Simulation summary

| Formula | Symmetry | System | Functional | Remark | Average DOS within approximately ±0.4 eV of the Fermi level [states/eV per atom] |
|---|---|---|---|---|---|
| Sn3La3Ca2 | P63/mcm | neutral vacancy on the tin sublattice (VSn), calculated in a cell of 32 atoms | HSE | doubtful: the average over energy may be far from the value at the Fermi level itself, and can even change the other way | 0.437 |